Crystal  Space group  Theory  Average volume per atom [A^3/atom]
Hf4MnIr3  I4/mmm  DFT (r2SCAN)  17.0
La5Si2Bi2  Cmce  r2SCAN+rVV10  30.9
Y₃Ir₂PtZn₃  P6̄2m  DFT (r2SCAN)  19.1
HgV2Cl4  C2/m  r2SCAN+U+rVV10  28.1